Simulation summary

When monoclinic RuCuCa2O6 (#14) is calculated with r²SCAN, the B0 is 164 GPa.

We ran r2SCAN+rVV10 on orthorhombic La3P2Se (#71) and found that its CIE 1976 lightness is 60, its a* value is -1, its CIELAB yellow-blue coordinate b* is 0.00 and its metric chroma C*ab is 1.

When monoclinic SnInPt2Ba (#11) is calculated with r²SCAN, the imaginary part of the interband dielectric function at 3 eV is 7.9 and the imaginary part of the interband dielectric function at 5 eV is 6.0.

We ran r²SCAN on TiNiSi-type SnPtLa and found that its N(EF) with SOC is 0.67 per eV per atom.